DFT results

[hybrid DFT (HSE06)] o-hafnium(IV) oxide (Pca2_1, No. 29), tantalum dopant on a hafnium site neighboring a zirconium dopant on a hafnium site, charge 0, spin 1/2, about C1 symmetry, nucleus: Hf with 7 O at 2.04 to 2.24 Å, 3.5 Å from the atom with the most spin (remark: hardly checked against measurements for such a metal; the electron may be partly the host's own; the isotropic part lacks core polarization): smallest-magnitude principal value of the ¹⁷⁷Hf hyperfine tensor = 7.34 MHz, intermediate-magnitude principal value of the ¹⁷⁷Hf hyperfine tensor = 7.86 MHz, ¹⁷⁷Hf principal hyperfine coupling constant (largest in magnitude) = 8.39 MHz
[hybrid DFT (HSE06)] ordered Hf0.5Zr0.5O2 (Pc, No. 7), yttrium dopant on a hafnium site neighboring hydrogen in an interstitial position, polar orthorhombic phase, Hf and Zr in alternate (001) planes, charge +1, spin 1/2, about C1 symmetry, nucleus: Hf with 7 O at 2.07 to 2.16 Å and 1 H at 2.42 Å, 3.22 Å from the atom with the most spin (remark: the isotropic part lacks core polarization): smallest-magnitude principal value of the ¹⁷⁷Hf hyperfine tensor = -5.17 MHz, intermediate-magnitude principal value of the ¹⁷⁷Hf hyperfine tensor = -5.32 MHz, ¹⁷⁷Hf principal hyperfine coupling constant (largest in magnitude) = -5.75 MHz